Q: What does HSE06 on r2SCAN geometries give for a Ga atom (bonded to 5 O; 3.82 Å from the defect) at interstitial H (charge +1; as a hydroxyl; nearest metals Ga at 2.3 Å, Zn at 2.4 Å, Zn at 2.5 Å, Ga at 2.6 Å and Zn at 3.2 Å) in a-InGaZnO$_4$ cooled at a rate of 3 × 10¹² K/s (remark: such values missed their lab check; a learned potential made the glass)?
A: The ⁷¹Ga QCC (C_Q) is -7.0 MHz.